Computed values

With HSE06, we obtain for Sc3SiS2 [C2/m, No. 12] a density of states within about 0.4 eV of the Fermi energy of 0.249 states/eV per atom.

Calculations on an As atom occupying a Sb lattice site (AsSb) in Ga4P3Sb [Amm2, No. 38] (1 in 4) with PET-MAD-S 1.6 (machine-learned potential) yield a substitution energy E_sub of -0.92 eV.

Calculations on elpasolite K2NaCrF6 with HSE06 yield a theoretical E_gap of 5.89 eV.

With r2SCAN, we obtain for the Co2PdNi (11-20) surface [P-6m2, No. 187] (5.1 Å film) a density of states within about 0.2 eV of the Fermi energy of 0.841 states/eV per atom, a spin polarisation near the Fermi level of -56.63 % and a maximum site-projected spin moment of 2.189 μ_B.